* gas-phase reaction MoO2Br2 + SiH3NHSiH3 → MoO(N(SiH3)2)(OH)Br2, second reactant: a molecular model of an imide bridge; surface modeled: silicon nitride: ωB97M-V//ωB97X-D3(BJ) (remark: not checked against measurements) Δ$_r$H(298 K) 9.4 kJ mol⁻¹, Gibbs free energy of the products relative to the reactants at 100 °C and 1 bar 77.2 kJ mol⁻¹, Gibbs free energy of the products relative to the reactants at 200 °C and 1 bar 95.5 kJ mol⁻¹, Gibbs free energy of the products relative to the reactants at 300 °C and 1 bar 113.4 kJ mol⁻¹, Gibbs free energy of the products relative to the reactants at 400 °C and 1 bar 131.1 kJ mol⁻¹
* gas-phase reaction Hf(NEt2)4 + H2O → Hf(NEt2)3(OH) + HNEt2: ωB97M(2)//PBE0-D3(BJ) (remark: not checked against measurements) ΔH$_{rxn}$ at 298 K -62.5 kJ mol⁻¹
* gas-phase reaction CH2CCH2 → CH2CCH + H: ωB97M(2)//PBE0-D3(BJ) Δ$_r$H(298 K) 380.3 kJ mol⁻¹
* gas-phase reaction TaCl4(OtBu) → TaCl4(OH) + Me2C=CH2: r²SCAN-D4//PBE0-D3(BJ) (remark: not checked against measurements) ΔH$_{rxn}$ at 298 K 93.7 kJ mol⁻¹